Calculated properties

β-tellurium(VI) oxide, (112̄0) slab, terminated by 2 O, with O beneath, from the bulk band edges by HSE06 → ionization potential 11.34 eV
Mn(H₂PO₄)₂·2H₂O [#14], (100) slab, terminated by 2 H (out of H₂O), with a half layer of O, H, O (out of H₂O) and HO₂ beneath, from the bulk band edges by r²SCAN+U+rVV10 → ionization potential 5.83 eV
GeSe₂ (germanium(IV) selenide) [#43], (010) slab, Ge-terminated, with Se beneath, from the bulk band edges by HSE06 → ionization potential 6.15 eV
NiK₂O₂ [#139], (110) slab, NiK2O2-terminated, with NiK2O2 beneath, from the bulk band edges by HSE06 → ionization potential 5.34 eV